Within ωB97X-D3(BJ), gaseous SnCl4(thf)⁻ (doublet, in loosely held pieces, anion of: tetrachloro(tetrahydrofuran)tin) is found to have a net Hirshfeld charge on the Sn atom of 0.36 e, a least positive Hirshfeld partial charge among the chlorine atoms of -0.35 e, a most positive Hirshfeld charge on a single Cl atom of -0.28 e, a spin population (Hirshfeld) of the tin atom of 0.42, a min. Hirshfeld spin on one Cl atom of 0.07 and a most positive spin population of an individual chlorine atom from Hirshfeld analysis of 0.22.

Within ωB97X-D3(BJ), gaseous Sn(O2CH) (name: (formato)tin) is found to have a net Hirshfeld charge on the Sn atom of 0.29 e, a Hirshfeld charge on the formato ligand of -0.29 e, a spin population (Hirshfeld) of the tin atom of 0.93 and a Hirshfeld spin population on the formato ligand of 0.07.

gaseous SnCl2⁻ (doublet, anion of: tin dichloride) was studied in ωB97X-D3(BJ), where its net Hirshfeld charge on the Sn atom equals -0.15 e, its Hirshfeld partial charge on each chlorine atom equals -0.42 e, its spin population (Hirshfeld) of the tin atom equals 0.89 and its Hirshfeld spin population on each Cl atom equals 0.06.

gaseous SnMe2⁺ (doublet, cation of: dimethyltin) was studied in ωB97X-D3(BJ), where its net Hirshfeld charge on the Sn atom equals 0.85 e, its Hirshfeld charge on each CH3 ligand equals 0.08 e, its spin population (Hirshfeld) of the tin atom equals 0.64 and its Hirshfeld spin population on each methyl ligand equals 0.18.

gaseous Sn(SiH3)4⁻ (doublet, anion of: tetrakis(silyl)tin) was studied in ωB97X-D3(BJ), where its net Hirshfeld charge on the Sn atom equals -0.08 e, its least positive Hirshfeld charge on one silyl ligand equals -0.27 e, its most positive Hirshfeld charge on one silyl ligand equals -0.19 e, its spin population (Hirshfeld) of the tin atom equals 0.31, its lowest Hirshfeld spin population on one silyl ligand equals 0.01 and its highest Hirshfeld spin population on one silyl ligand equals 0.33.

Within ωB97X-D3(BJ), gaseous SnH2(OMe2)⁻ (doublet, in loosely held pieces, anion of: (dimethyl ether)dihydridotin) is found to have a net Hirshfeld charge on the Sn atom of -0.52 e and a spin population (Hirshfeld) of the tin atom of 0.93.

Within ωB97X-D3(BJ), gaseous SnH3(SiMe3)⁺ (doublet, cation of: trihydrido(trimethylsilyl)tin) is found to have a net Hirshfeld charge on the Sn atom of 0.52 e, a partial charge (Hirshfeld) per terminal H on the central Sn of -0.03 e, a Hirshfeld charge on the trimethylsilyl ligand of 0.58 e, a spin population (Hirshfeld) of the tin atom of 0.42, a Hirshfeld spin population of each monatomic H ligand on the central Sn of 0.03 and a Hirshfeld spin population on the trimethylsilyl ligand of 0.48.

Within ωB97X-D3(BJ), gaseous SnMe3(Me-amd)⁻ (doublet, rearranged, anion of: (N,N'-dimethylacetamidinato)trimethyltin) (remark: the ion is at best metastable) is found to have a net Hirshfeld charge on the Sn atom of 0.32 e and a spin population (Hirshfeld) of the tin atom of 0.51.

gaseous SnCl2(NH3) (name: amminedichlorotin) was studied in ωB97X-D3(BJ), where its net Hirshfeld charge on the Sn atom equals 0.35 e, its Hirshfeld partial charge on each chlorine atom equals -0.30 e and its Hirshfeld charge on the NH3 ligand equals 0.25 e.

gaseous SnH2Et2⁻ (doublet, anion of: diethyldihydridotin) was studied in ωB97X-D3(BJ) (remark: the ion is at best metastable), where its net Hirshfeld charge on the Sn atom equals 0.02 e, its partial charge (Hirshfeld) per terminal H on the central Sn equals -0.20 e, its Hirshfeld charge per ethyl ligand equals -0.31 e, its spin population (Hirshfeld) of the tin atom equals 0.53, its Hirshfeld spin population of each monatomic H ligand on the central Sn equals 0.21 and its Hirshfeld spin population on each ethyl ligand equals 0.03.

gaseous SnCl(OH)3⁺ (doublet, cation of: chlorotrihydroxotin) was studied in ωB97X-D3(BJ), where its net Hirshfeld charge on the Sn atom equals 0.92 e, its net Hirshfeld charge on the Cl atom equals 0.00 e, its lowest Hirshfeld charge on a single hydroxo ligand equals -0.08 e, its maximum Hirshfeld group charge q(OH) of an individual hydroxo ligand equals 0.08 e, its spin population (Hirshfeld) of the tin atom equals 0.00 and its spin population (Hirshfeld) of the chlorine atom equals -0.01.

gaseous SnEtCl⁻ (doublet, anion of: chloro(ethyl)tin) was studied in ωB97X-D3(BJ), where its net Hirshfeld charge on the Sn atom equals -0.21 e, its Hirshfeld partial charge on the ethyl (Et) ligand equals -0.36 e, its net Hirshfeld charge on the Cl atom equals -0.43 e, its spin population (Hirshfeld) of the tin atom equals 0.86, its ethyl ligand spin population from Hirshfeld analysis equals 0.09 and its spin population (Hirshfeld) of the chlorine atom equals 0.05.

gaseous SnMeI2 (name: diiodo(methyl)tin) was studied in ωB97X-D3(BJ), where its net Hirshfeld charge on the Sn atom equals 0.34 e, its Hirshfeld charge of the methyl ligand equals -0.06 e, its Hirshfeld partial charge on each iodine atom equals -0.14 e, its spin population (Hirshfeld) of the tin atom equals 0.57, its integrated Hirshfeld spin density on the methyl group equals 0.15 and its Hirshfeld spin population on each I atom equals 0.14.

gaseous SnMe3(OMe) (name: methoxotrimethyltin) was studied in ωB97X-D3(BJ), where its net Hirshfeld charge on the Sn atom equals 0.59 e, its Hirshfeld charge on each CH3 ligand equals -0.11 e and its total Hirshfeld charge of the OCH₃ ligand equals -0.28 e.

Within ωB97X-D3(BJ), gaseous SnHBr⁺ (doublet, cation of: bromohydridotin) is found to have a net Hirshfeld charge on the Sn atom of 0.87 e, a net Hirshfeld charge on the H atom of 0.04 e, a net Hirshfeld charge on the Br atom of 0.09 e, a spin population (Hirshfeld) of the tin atom of 0.59, a spin population (Hirshfeld) of the hydrogen atom of 0.22 and a spin population (Hirshfeld) of the bromine atom of 0.19.

Within ωB97X-D3(BJ), gaseous SnMeEt (name: ethyl(methyl)tin) is found to have a net Hirshfeld charge on the Sn atom of 0.35 e, a Hirshfeld charge of the methyl ligand of -0.18 e and a Hirshfeld partial charge on the ethyl (Et) ligand of -0.17 e.

gaseous Sn(O)H⁻ (singlet, anion of: hydridooxotin) was studied in ωB97X-D3(BJ), where its net Hirshfeld charge on the Sn atom equals -0.11 e, its net Hirshfeld charge on the O atom equals -0.66 e and its net Hirshfeld charge on the H atom equals -0.23 e.

gaseous SnMe3(OiPr) (name: isopropoxotrimethyltin) was studied in ωB97X-D3(BJ), where its net Hirshfeld charge on the Sn atom equals 0.58 e, its Hirshfeld charge on each CH3 ligand equals -0.11 e and its net Hirshfeld charge on the OiPr ligand equals -0.26 e.

Within ωB97X-D3(BJ), gaseous SnCl3(OSiH3) (name: trichloro(siloxo)tin) is found to have a net Hirshfeld charge on the Sn atom of 0.65 e, a Hirshfeld partial charge on each chlorine atom of -0.14 e and a Hirshfeld charge on the siloxo ligand of -0.24 e.

gaseous SnMe4 (name: tetramethyltin) was studied in ωB97X-D3(BJ), where its net Hirshfeld charge on the Sn atom equals 0.52 e and its Hirshfeld charge on each CH3 ligand equals -0.13 e.

gaseous SnClI3 (name: chlorotriiodotin) was studied in ωB97X-D3(BJ), where its net Hirshfeld charge on the Sn atom equals 0.35 e, its net Hirshfeld charge on the Cl atom equals -0.18 e and its Hirshfeld partial charge on each iodine atom equals -0.06 e.

Within ωB97X-D3(BJ), gaseous SnHMe2 (name: hydridodimethyltin) is found to have a net Hirshfeld charge on the Sn atom of 0.34 e, a net Hirshfeld charge on the single-atom hydrogen ligand of the central tin of -0.10 e, a Hirshfeld charge on each CH3 ligand of -0.12 e, a spin population (Hirshfeld) of the tin atom of 0.75, a Hirshfeld ρs of the terminal H at the central Sn of 0.06 and a Hirshfeld spin population on each methyl ligand of 0.09.

Within ωB97X-D3(BJ), gaseous SnMe2Cl2⁻ (doublet, anion of: dichlorodimethyltin) is found to have a net Hirshfeld charge on the Sn atom of 0.29 e, a Hirshfeld charge on each CH3 ligand of -0.20 e, a Hirshfeld partial charge on each chlorine atom of -0.45 e, a spin population (Hirshfeld) of the tin atom of 0.58, a Hirshfeld spin population on each methyl ligand of 0.08 and a Hirshfeld spin population on each Cl atom of 0.13.

gaseous SnEt4 (name: tetraethyltin) was studied in ωB97X-D3(BJ), where its net Hirshfeld charge on the Sn atom equals 0.48 e and its Hirshfeld charge per ethyl ligand equals -0.12 e.

gaseous SnMe2(NH2)2⁺ (doublet, cation of: diamidodimethyltin) was studied in ωB97X-D3(BJ), where its net Hirshfeld charge on the Sn atom equals 0.74 e, its Hirshfeld charge on each CH3 ligand equals 0.03 e, its Hirshfeld charge on each NH2 ligand equals 0.10 e, its spin population (Hirshfeld) of the tin atom equals 0.01, its Hirshfeld spin population on each methyl ligand equals 0 and its Hirshfeld spin population of each amido (NH₂) group equals 0.49.

Within ωB97X-D3(BJ), gaseous SnCl2(NMe3) (name: dichloro(trimethylamine)tin) is found to have a net Hirshfeld charge on the Sn atom of 0.31 e, a Hirshfeld partial charge on each chlorine atom of -0.29 e and a Hirshfeld charge on the trimethylamine ligand of 0.27 e.

Within ωB97X-D3(BJ), gaseous SnMe2(CF3) (name: dimethyl(trifluoromethyl)tin) is found to have a net Hirshfeld charge on the Sn atom of 0.39 e, a Hirshfeld charge on each CH3 ligand of -0.08 e, a Hirshfeld (stockholder) charge of the trifluoromethyl moiety of -0.22 e, a spin population (Hirshfeld) of the tin atom of 0.72, a Hirshfeld spin population on each methyl ligand of 0.1 and a spin population on CF₃ (Hirshfeld) of 0.07.

Within ωB97X-D3(BJ), gaseous SnH(NMe2) (name: (dimethylamido)hydridotin) is found to have a net Hirshfeld charge on the Sn atom of 0.29 e, a net Hirshfeld charge on the single-atom hydrogen ligand of the central tin of -0.14 e and a Hirshfeld partial charge of the N(CH3)2 ligand of -0.15 e.

gaseous SnMeI3⁺ (doublet, cation of: triiodo(methyl)tin) was studied in ωB97X-D3(BJ), where its net Hirshfeld charge on the Sn atom equals 0.47 e, its Hirshfeld charge of the methyl ligand equals 0.07 e, its least positive Hirshfeld partial charge among the iodine atoms equals 0.07 e, its most positive Hirshfeld charge on a single I atom equals 0.19 e, its spin population (Hirshfeld) of the tin atom equals 0.01 and its integrated Hirshfeld spin density on the methyl group equals 0.00.

gaseous SnF(OH)2⁻ (singlet, anion of: fluorodihydroxotin) was studied in ωB97X-D3(BJ), where its net Hirshfeld charge on the Sn atom equals 0.18 e, its net Hirshfeld charge on the F atom equals -0.42 e, its lowest Hirshfeld charge on a single hydroxo ligand equals -0.38 e and its maximum Hirshfeld group charge q(OH) of an individual hydroxo ligand equals -0.37 e.

gaseous SnCp(OH) (name: (cyclopentadienyl)(hydroxo)tin) was studied in ωB97X-D3(BJ), where its net Hirshfeld charge on the Sn atom equals 0.41 e, its Hirshfeld partial charge on the cyclopentadienyl (Cp) ligand equals -0.13 e and its Hirshfeld charge of the hydroxo ligand equals -0.29 e.

gaseous SnCl3(OMe)⁺ (doublet, cation of: trichloro(methoxo)tin) was studied in ωB97X-D3(BJ), where its net Hirshfeld charge on the Sn atom equals 0.71 e, its least positive Hirshfeld partial charge among the chlorine atoms equals -0.04 e, its most positive Hirshfeld charge on a single Cl atom equals -0.03 e, its total Hirshfeld charge of the OCH₃ ligand equals 0.38 e, its spin population (Hirshfeld) of the tin atom equals 0.01 and its min. Hirshfeld spin on one Cl atom equals 0.00.